| crystal | space group | system | theory | remark | result |
|---|---|---|---|---|---|
| cubic Y2O3 | Ia-3 | (N_O + v_O) complex, charge +1, C1 symmetry, atom: the defect's N, with 4 Y as neighbours | r2SCAN | - | single-atom spring constant k_max along the stiffest direction with all other atoms clamped 19.8 eV/Å²; middle eigenvalue of the on-site force-constant matrix with all other atoms held fixed 10.5 eV/Å²; smallest eigenvalue of the on-site force-constant matrix with all other atoms held fixed 5.06 eV/Å² |
| zinc-blende GaAs | - | (B_Ga + H_i) complex, charge +1, Cs symmetry, atom: the defect's B, with 4 As as neighbours | r2SCAN | the structure may be metastable in r2SCAN | single-atom spring constant k_max along the stiffest direction with all other atoms clamped 10.6 eV/Å²; middle eigenvalue of the on-site force-constant matrix with all other atoms held fixed 10.2 eV/Å²; smallest eigenvalue of the on-site force-constant matrix with all other atoms held fixed 9.22 eV/Å² |
| wurtzite GaN | P6_3mc | (F_i + F_i) complex, charge -2, Cs symmetry, atom: the other of the defect's two F, with 3 Ga as neighbours | r2SCAN | - | single-atom spring constant k_max along the stiffest direction with all other atoms clamped 17.7 eV/Å²; middle eigenvalue of the on-site force-constant matrix with all other atoms held fixed 9.56 eV/Å²; smallest eigenvalue of the on-site force-constant matrix with all other atoms held fixed 6.72 eV/Å² |
| zincite (ZnO) | - | (Na_Zn + Si_Zn) complex, charge +1, C1 symmetry, atom: the defect's Si, with 4 O as neighbours | r2SCAN | - | single-atom spring constant k_max along the stiffest direction with all other atoms clamped 43.9 eV/Å²; middle eigenvalue of the on-site force-constant matrix with all other atoms held fixed 38.3 eV/Å²; smallest eigenvalue of the on-site force-constant matrix with all other atoms held fixed 37.5 eV/Å² |
| alpha-SnO | P4/nmm | (F_O + H_i) complex, charge +2, C1 symmetry, atom: the defect's H, with 1 O as neighbours | r2SCAN | - | single-atom spring constant k_max along the stiffest direction with all other atoms clamped 39.0 eV/Å²; middle eigenvalue of the on-site force-constant matrix with all other atoms held fixed 3.60 eV/Å²; smallest eigenvalue of the on-site force-constant matrix with all other atoms held fixed 2.29 eV/Å²; harmonic zero-point energy difference (H minus D) 89 meV |
| 4H-SiC | P63mc | As on Si's site next to Mg on Si's site, 4H polytype, charge -1, C1 symmetry, atom: the defect's Mg, with 4 C as neighbours | r2SCAN | the structure may be metastable in r2SCAN | single-atom spring constant k_max along the stiffest direction with all other atoms clamped 15.6 eV/Å²; middle eigenvalue of the on-site force-constant matrix with all other atoms held fixed 14.6 eV/Å²; smallest eigenvalue of the on-site force-constant matrix with all other atoms held fixed 13.5 eV/Å² |
| wurtzite BeO | P63mc | B on Be's site next to interstitial H, charge 0, Cs symmetry, atom: the defect's B, with 1 H and 3 O as neighbours | r2SCAN | - | single-atom spring constant k_max along the stiffest direction with all other atoms clamped 42.0 eV/Å²; middle eigenvalue of the on-site force-constant matrix with all other atoms held fixed 28.1 eV/Å²; smallest eigenvalue of the on-site force-constant matrix with all other atoms held fixed 26.9 eV/Å² |
| baddeleyite (ZrO2) | - | (C_O + Y_Zr) complex, charge -1, at a 4-fold site of O, C1 symmetry, atom: the defect's C, with 1 O, 3 Zr and 1 Y as neighbours | r2SCAN | - | single-atom spring constant k_max along the stiffest direction with all other atoms clamped 26.6 eV/Å²; middle eigenvalue of the on-site force-constant matrix with all other atoms held fixed 17.6 eV/Å²; smallest eigenvalue of the on-site force-constant matrix with all other atoms held fixed 12.4 eV/Å² |
| beta-Ga2O3 | - | (Li_Ga + H_i) complex, charge 0, at a 4-fold site of Ga, C1 symmetry, atom: the defect's Li, with 4 O and 1 H as neighbours | r2SCAN | a nearby empty level may soften the modes too much | single-atom spring constant k_max along the stiffest direction with all other atoms clamped 9.75 eV/Å²; middle eigenvalue of the on-site force-constant matrix with all other atoms held fixed 6.58 eV/Å²; smallest eigenvalue of the on-site force-constant matrix with all other atoms held fixed 4.35 eV/Å² |
| wurtzite AlN | - | (C_N + H_i) complex, charge +1, Cs symmetry, atom: the defect's C, with 1 H and 4 Al as neighbours | r2SCAN | - | single-atom spring constant k_max along the stiffest direction with all other atoms clamped 43.9 eV/Å²; middle eigenvalue of the on-site force-constant matrix with all other atoms held fixed 10.6 eV/Å²; smallest eigenvalue of the on-site force-constant matrix with all other atoms held fixed 10.2 eV/Å² |
| 2H-WS2 | - | (Ta_W + H_i) complex, 2H polytype, at the measured lattice, charge 0, C2v symmetry, atom: the defect's H, with 2 W and 1 Ta as neighbours | r2SCAN | - | single-atom spring constant k_max along the stiffest direction with all other atoms clamped 9.79 eV/Å²; middle eigenvalue of the on-site force-constant matrix with all other atoms held fixed 9.45 eV/Å²; smallest eigenvalue of the on-site force-constant matrix with all other atoms held fixed 2.16 eV/Å²; harmonic zero-point energy difference (H minus D) 72 meV |
| tetragonal SrTiO3 | I4/mcm | vacancy of Sr next to interstitial H, charge -1, Cs symmetry, atom: the defect's H, with 1 O as neighbours | r2SCAN | the perfect host has unstable modes in r2SCAN | single-atom spring constant k_max along the stiffest direction with all other atoms clamped 48.3 eV/Å²; middle eigenvalue of the on-site force-constant matrix with all other atoms held fixed 2.66 eV/Å²; smallest eigenvalue of the on-site force-constant matrix with all other atoms held fixed 1.13 eV/Å²; harmonic zero-point energy difference (H minus D) 88 meV |